a freestanding (101)-oriented ZrO2 thin film 8 cation layers thick, cut from the ferroelectric orthorhombic Pca2_1 phase (polar axis c, 1×2 cell, with 1 × (O²⁻ added on the positive face and O²⁻ taken off on the negative face) per 74 Å² cell) was studied in r²SCAN on r²SCAN+rVV10 geometries (remark: not checked against measurements; the bare film is only metastable), where its (E − E_bare)/N for N charge pairs placed on the film's surfaces equals -1.683 eV.
Within r²SCAN on r²SCAN+rVV10 geometries, a free-standing (101) film of 8 cation layers cut from polar orthorhombic (Pca21) HfO2 (polar axis c, 1×2 cell, with 3 × (OH⁻ added on the positive face and H⁺ added on the negative face) per 73 Å² cell) (remark: not checked against measurements; includes the effect of the field from its faces' net charge; the bare film is only metastable) is found to have a total-energy change per pair of compensating surface charges, relative to the bare film, with H2O consumed (negative if favored) of -2.682 eV.
Within PBEsol on r²SCAN+rVV10 geometries, a free-standing (101) slab of tetragonal (P42/nmc) Hf0.5Zr0.5O2 with 5 cation layers (indexed on a 3.6 × 3.6 × 5.2 Å cell, Hf and Zr in alternate planes, with 1 HCl taken up on each face per 45 Å² cell) (remark: not checked against measurements; the bare film is only metastable) is found to have a ΔE_ads per HCl vs. the bare slab (exothermic if negative) of -1.921 eV.
Within r²SCAN+rVV10, an unsupported (001) nanosheet of 6 cation layers taken from the θ polymorph of Al2O3 (C2/m) (indexed on a 11.8 × 2.9 × 5.6 Å cell, 2×1 cell, with 1 × (O replaced by 2 Cl) on each face per 34 Å² cell) (remark: not checked against measurements) is found to have a ΔE per O → 2 Cl exchange vs. the bare slab (HCl in, H2O out, negative if favorable) of -2.119 eV and a Δ(E_vac − E_VBM) relative to the bare film (bulk VBM, mean of the two faces) of -1.55 eV.